DFT results

Crystal  Space group  Case  Theory  Remark  Result
TiW4Si3C8  P3m1  -  PET-MAD-S 1.6 (machine-learned potential)  -  arithmetic mean of the Voigt and Reuss shear moduli 93.16 GPa; E_VRH 244.5 GPa; c11 324.7 GPa; c12 124.1 GPa; c13 158.1 GPa; c33 465.6 GPa
Sn2Ag3Ni3  P4mm  (001)-plane biaxial strain: -1.2%  PET-OMat-S (machine-learned potential)  doubtful: it relaxed to a cell whose proportions differ from the given one's by over 8%  elastic strain energy 0.858 meV atom⁻¹; avg. in-plane stress (+ = tension) -0.793 GPa
Cr2VTiN4  Pmm2  at 4.5 gigapascals  mBEEF  -  magnetization M 0.9 μB/atom
Bi2CaNa4  R-3m  -  PET-MAD-S 1.6 (machine-learned potential)  without LO-TO splitting  highest-frequency Γ mode without LO–TO splitting 206 cm-1
RhCaAs  P213  -  PBEsol  -  computed electronic band gap 0.0 eV
Cu2Ag  I4/mmm  on the lattice of Pd2Ag  vdW-DF-cx  -  density of states within about 0.2 eV of the Fermi energy 0.325 states/eV per atom; Fermi-surface average of v_F 9.870 10⁵ m/s
Sc4PbBaO8  Pm  -  PBEsol  -  directionally averaged hole effective mass (harmonic mean) 1.973 m_e
CrVNb3N5  R3m  -  MS0  -  density of states within about 0.2 eV of the Fermi energy 0.371 states/eV per atom; DOS spin polarization near E_F 8.82 %; highest spin moment of any atom 2.617 μB
PbCdSe2  Pmc21  -  PBEsol  -  m_e* 0.45 m_e
BaYCuTe2Se  Cmc21  -  r2SCAN  -  atomic volume 30 A^3/atom
SnPb4Se2Te3  Imm2  -  r2SCAN  -  atomic volume 32 A^3/atom
Fe2Sr3O4F2  I4/mmm  -  PBEsol  -  atomic volume 13 A^3/atom